First-principles data

| Formula | Space group | Case | Theory | Formation energy per atom [eV/atom] | experiment |
|---|---|---|---|---|---|
| Ba2O(O2) | C2/m | - | r2SCAN | -2.35 | - |
| YC3N5 | P21/c | - | r2SCAN+rVV10 | -0.60 | - |
| CaGa$_2$WTe$_6$ (calcium gallium tungsten telluride) | P$\bar{1}$, no. 2 | - | r2SCAN | -0.56 | - |
| V$_3$Tc$_2$O$_{10}$ (vanadium technetium oxide) | P4$_2$/mnm, no. 136 | - | r2SCAN+U | -2.19 | - |
| marshite (CuI) | - | - | r2SCAN | -0.20 | formation enthalpy -67.8 kJ/mol, or -0.351 eV/atom (298.15 K) |
| Ir-Cu-Ag compound IrCu$_2$Ag | P$\bar{3}$m1, no. 164 | no spin | r2SCAN | 0.07 | - |
| Ti-Cr-Sn compound Ti$_2$CrSn$_4$ | P2$_1$/m, no. 11 | no spin | r2SCAN | -0.02 | - |
| SrTa$_2$P$_2$ (strontium tantalum phosphide) | I4/mmm, no. 139 | - | r2SCAN | -0.87 | - |
| HfWO$_4$ (hafnium tungsten oxide) | P2$_1$/c, no. 14 | - | r2SCAN | -2.93 | - |
| Co2ZrSe3 | P21/m | - | r2SCAN+rVV10 | -0.82 | - |
| Au$_2$O$_3$Se$_3$S | P1, no. 1 | - | r2SCAN+rVV10 | -0.56 | - |
| Mg-Fe-Ru compound Mg$_6$FeRu$_3$ | R32, no. 155 | - | r2SCAN | -0.05 | - |